Computed values

alpha-Al2O3 in R-3c, carbon replacing oxygen next to interstitial copper (C(O)–Cu(i)), energetically preferred configuration in each charge state / r2SCAN (remark: the spin is unsure; not checked against measurements) / trap level E_t − E_v (+1/0): 2.91 eV / linear pressure coefficient of ε(+1/0) − E_VBM: 5 meV/GPa / pressure dependence of the (+1/0) level depth below E_C, d(E_C − E_T)/dP: 45 meV/GPa
CHOH on Cp-precovered Rh(111) (1.9 Cp/nm²), 1.57 nm² surface supercell / rev-vdW-DF2 / smallest bond length between C of the adsorbate and Rh of the surface: 2.03 angstrom / d(C–H) in the adsorbate: 1.11 angstrom / d(C–O) in the adsorbate: 1.37 angstrom / d(O–H) in the adsorbate: 0.99 angstrom
reaction Ru(chd)(CO)3* → Ru(chd)(CO)2* + CO* on Al-terminated RuAl(100) precovered with 1.2 chd per nm², 1.61 nm² cell, chd: 1,3-cyclohexadiene / harmonic transition-state theory on r2SCAN+rVV10//rev-vdW-DF2 (remark: the same calculation in rev-vdW-DF2 missed its lab check on clean surfaces' barriers; the saddle has no imaginary mode on a rigid slab; DFT didn't follow the whole path; may be too fast, as any rise to the separated fragments isn't counted) / lg(k_fwd/s⁻¹) at 200 °C: 3.3 / lg(k_fwd/s⁻¹) at 300 °C: 4.9 / lg(k_fwd/s⁻¹) at 400 °C: 6.0
RuF5 adsorbed on Ru(0001) precovered with 9.8 O per nm², 1.02 nm² cell / r2SCAN+rVV10//rev-vdW-DF2 (remark: the same calculation in rev-vdW-DF2 missed its lab check on clean surfaces; it binds differently on the clean surface) / weakening of adsorption relative to the clean surface (positive if weaker): 2.30 eV